Crystal  Symmetry  System  Method  Result
Mg-La-Ag compound Mg8LaAg4  I4/mmm, tetragonal  neutral V_La center, 52-atom cell  SCAN  electronic density of states near the Fermi level (within about 0.4 eV) 0.484 states/eV per atom
tantalum niobium carbide (Ta5NbC3)  P3m1, trigonal  Mo_Ta center (site 4 of 5), 1 in 20  DFT (PBEsol)  electronic density of states near the Fermi level (within about 0.4 eV) 0.332 states/eV per atom
Mn-Ni-Ga compound MnNi6Ga  P4/mmm, tetragonal  -  DFT (r2SCAN)  electronic density of states near the Fermi level (within about 0.4 eV) 0.633 states/eV per atom; degree of spin polarisation around EF -34.87 %; largest local spin magnetic moment μ_spin 3.613 μB
lanthanum bismuth arsenide (La4BiAs2)  P2_1/m, monoclinic  Pb_As center, 1 in 8  DFT (PBEsol)  electronic density of states near the Fermi level (within about 0.4 eV) 0.763 states/eV per atom
Ag-Al compound AgAl5  P3m1, trigonal  In_Al center (site 6 of 10), 1 in 40  hybrid DFT (HSE06)  electronic density of states near the Fermi level (within about 0.4 eV) 0.329 states/eV per atom
TaMo2  I4/mmm  Mn substituting for Mo, 1 in 18  r2SCAN+rVV10  electronic density of states near the Fermi level (within about 0.4 eV) 0.439 states/eV per atom
radium calcium platinum oxide (Ra2CaPtO6)  Fm-3m, cubic  neutral O_i center, 40-atom cell  DFT (r2SCAN)  electronic density of states near the Fermi level (within about 0.4 eV) 0.603 states/eV per atom
1T-SiTe2  P-3m1  C substituting for Si, 1 in 9  r2SCAN+D3(BJ)  electronic density of states near the Fermi level (within about 0.4 eV) 0.407 states/eV per atom